| Crystal | Symmetry | System | Method | Result |
|---|---|---|---|---|
| ilmenite-type VCuO3 | R-3 | - | PBEsol | median optical transition energy E_med 1.468 eV |
| Cu2BiYTe4 | P2/m | - | r2SCAN | median optical transition energy E_med 3.129 eV |
| InB3N2P2 | Pmm2 | -1.5% biaxial strain in the (010) plane | mBJ | median optical transition energy E_med 2.598 eV |
| GaAgSeSO8 | C2/m | C2/m order with 100% unlike pairs | B1WC | median optical transition energy E_med 11.92 eV |
| Cu3La3Sb4 | I-43d | +0.75% biaxial strain in the (110) plane | PBEsol | median optical transition energy E_med 2.067 eV; strain energy Es 1.348 meV/atom; mean in-plane stress σ∥ (positive = tensile) 1.283 GPa |
| MgCdSe2 | Amm2 | -0.5% biaxial strain in the (100) plane | r2SCAN | median optical transition energy E_med 6.050 eV; strain energy Es 0.252 meV/atom; mean in-plane stress σ∥ (positive = tensile) -0.179 GPa |
| CdAgCsSe2 | I-4m2 | - | mTASK | median optical transition energy E_med 7.154 eV |
| Al2ZnO4 | I4_1/amd | on the lattice of ZnV2O4 | PBEsol | median optical transition energy E_med 10.79 eV |